Formula & Space group & Case & Method & Remark & Result \\
\hline
w-AlN & - & V$_\text{N}$–Sc$_\text{Al}$ center, charge +1, atom: Al with 3 N at 1.85 to 1.88 Å, 1.9 Å from the defect & PBEsol ΔSCF on r2SCAN geometries & such values missed their lab check, which had only other elements & core-level Al 2p binding-energy shift (relative to the perfect crystal) 0.61 eV \\
bilayer of a-Al$_{2}$O$_{3}$ on top of a-InGaZnO$_{4}$ & - & Al atom (bonded to 3 O at 1.75 to 1.77 Å and 1 N at 1.88 Å; bonded to the added N; 1.8 Å into the amorphous Al2O3 from the interface) at an O vacancy with 2 N in place of 2 O beside it (charge +3; spin moment 1 μB; 0.5 Å into the amorphous Al2O3 from the interface) in a stack & PBEsol ΔSCF on HSE06 geometries & atoms' shifts narrowly missed their lab check; one small model of the interface; the mean of any spin-split line; includes a wider rearrangement of the stack; an unsure alignment; atoms move off their sites; the frozen core made Al's shifts 12% off in test molecules & core-level Al 2p binding-energy shift (relative to the mean line inside the amorphous Al2O3 without the defect) 0.55 eV \\
bilayer of a-HfO$_{2}$ on top of a-Al$_{2}$O$_{3}$ & - & Al atom (bonded to 5 O at 1.76 to 1.95 Å; 2.2 Å from the defect's centre; 0.9 Å into the amorphous Al2O3 from the interface) at an O vacancy with added H (charge +3; 1.2 Å into the amorphous HfO2 from the interface) in a stack & HSE06 ΔSCF & atoms' shifts narrowly missed their lab check; one small model of the interface; includes a wider rearrangement of the stack; atoms move off their sites; the passivant doesn't stay bonded at the defect; the frozen core made Al's shifts 12% off in test molecules & core-level Al 2p binding-energy shift (relative to the mean line inside the amorphous Al2O3 without the defect) 0.46 eV \\
Mo(110)–amorphous Al$_{2}$O$_{3}$–Mo(110) junction with O added at an areal density of 6.2 nm⁻² & - & Al atom (bonded to 4 O at 1.79 to 2.08 Å; 1.9 Å from the defect's centre; 2.9 Å into the amorphous Al2O3 from the electrode's outer plane) at an O vacancy (3.7 Å into the amorphous Al2O3 from the electrode's outer plane) in a stack & LAK ΔSCF on r2SCAN geometries & atoms' shifts narrowly missed their lab check; one small model of the interface; the stack has a lower, rebuilt form; a final state screened by an electron from the metal, up to 1 eV under the poorly screened one; the frozen core made Al's shifts 12% off in test molecules & core-level Al 2p binding-energy shift (relative to the same atom without the defect) -0.60 eV \\
rhombohedral perovskite LaAlO$_{3}$ & - & V$_\text{O}$–N$_\text{O}$ center, charge -1, atom: Al with 1 N at 1.89 Å and 4 O at 1.89 to 1.92 Å, 1.9 Å from the defect & r2SCAN ΔSCF & such values missed their lab check, which had only other elements & core-level Al 2p binding-energy shift (relative to the perfect crystal) -0.96 eV; initial-state part of the Al 2p shift (relative to the perfect crystal) -0.48 eV; final-state (screening) part of the Al 2p shift (relative to the perfect crystal) -0.48 eV \\
(110) In$_{0.5}$Ga$_{0.5}$As capped with Al$_{2}$O$_{3}$ & - & Al atom (bonded to 1 F at 1.74 Å and 4 O at 1.82 to 1.89 Å; bonded to the added F; 2.4 Å into the amorphous Al2O3 from the interface) at an As dangling bond (backed by two Ga and one In) with added F (charge 0; 0.3 Å into the amorphous Al2O3 from the interface) in a stack & r2SCAN ΔSCF on HSE06 geometries & atoms' shifts narrowly missed their lab check; one small model of the interface; the alloy is an ordered stand-in; the passivant doesn't stay bonded at the defect; the defect has rebonded away from its first site; the frozen core made Al's shifts 12% off in test molecules & core-level Al 2p binding-energy shift (relative to the mean line inside the amorphous Al2O3 without the defect) -0.61 eV \\
A-La$_{2}$O$_{3}$ & - & Zr$_\text{La}$–Al$_\text{La}$ center, charge +1, atom: Al with 4 O at 1.77 to 1.81 Å, part of the defect & PBEsol ΔSCF on r2SCAN geometries & such values missed their lab check, which had only other elements & core-level Al 2p binding-energy shift (relative to Al on La's site at charge 0) 0.02 eV \\
bilayer of a-Al$_{2}$O$_{3}$ on top of a-In$_{3}$GaZn$_{2}$O$_{8}$ & - & Al atom (bonded to 4 O at 1.75 to 1.91 Å and 1 F at 1.87 Å; bonded to the added F; 2.2 Å into the amorphous Al2O3 from the interface) at an O vacancy with added F (charge +1; 1.8 Å into the amorphous Al2O3 from the interface) in a stack & r2SCAN ΔSCF on HSE06 geometries & atoms' shifts narrowly missed their lab check; one small model of the interface; includes a wider rearrangement of the stack; the frozen core made Al's shifts 12% off in test molecules & core-level Al 2p binding-energy shift (relative to the mean line inside the amorphous Al2O3 without the defect) 0.44 eV \\
α-Al$_{2}$O$_{3}$ & R$\bar{3}$c & V$_\text{O}$–Ca$_\text{Al}$ center, charge +1, atom: Al with 5 O at 1.74 to 1.96 Å, 2.1 Å from the defect & HSE06 ΔSCF on r2SCAN geometries & such values missed their lab check, which had only other elements & core-level Al 2p binding-energy shift (relative to the perfect crystal) 0.80 eV \\
bilayer of a-Al$_{2}$O$_{3}$ on top of a-InGa$_{3}$Zn$_{2}$O$_{8}$ & - & Al atom (bonded to 4 O at 1.76 to 1.88 Å and 1 N at 1.98 Å; bonded to the added N; 3.2 Å into the amorphous Al2O3 from the interface) at an O vacancy with added N (charge +5; 5.0 Å into the amorphous Al2O3 from the interface) in a stack & r2SCAN ΔSCF on HSE06 geometries & atoms' shifts narrowly missed their lab check; one small model of the interface; includes a wider rearrangement of the stack; atoms move off their sites; the frozen core made Al's shifts 12% off in test molecules & core-level Al 2p binding-energy shift (relative to the mean line inside the amorphous Al2O3 without the defect) 1.38 eV \\
(0001) GaN capped with Al$_{2}$O$_{3}$ & - & Al atom (bonded to 4 O at 1.75 to 1.89 Å; 2.4 Å from the defect's centre; 2.2 Å into the amorphous Al2O3 from the interface at the Ga face (0001) of GaN) at an O vacancy with added H (charge +1; 0.7 Å into the amorphous Al2O3 from the interface at the Ga face (0001) of GaN) in a stack & PBEsol ΔSCF on HSE06 geometries & atoms' shifts narrowly missed their lab check; one small model of the interface; the glass has partly ordered; the frozen core made Al's shifts 12% off in test molecules & core-level Al 2p binding-energy shift (relative to the mean line inside the amorphous Al2O3 without the defect) 0.61 eV; initial-state part of the Al 2p shift (relative to the mean line inside the amorphous Al2O3 without the defect) 0.75 eV; final-state (screening) part of the Al 2p shift (relative to the mean line inside the amorphous Al2O3 without the defect) -0.14 eV \\
pseudomorphic Al0.25Ga0.75N on GaN(0001) & - & Al atom (bonded to 3 N at 1.86 Å; 2.1 Å from the defect's centre; 0.9 Å into the Al0.25Ga0.75N from the interface at the N face (000-1) of GaN) at an N vacancy (charge +1; 1.6 Å into the Al0.25Ga0.75N from the interface at the N face (000-1) of GaN) in a stack & HSE06 ΔSCF & atoms' shifts narrowly missed their lab check; one small model of the interface; the alloy is an ordered stand-in; the frozen core made Al's shifts 12% off in test molecules & core-level Al 2p binding-energy shift (relative to the same atom without the defect) 0.83 eV \\